Calculated properties

* CaLa₂HfO₆ (R3, no. 146), Bi_Hf, on 1 of 4 sublattice sites: TASK total spin magnetic moment of the cell 1 μ_B, largest local spin magnetic moment μ_spin 0.188 μ_B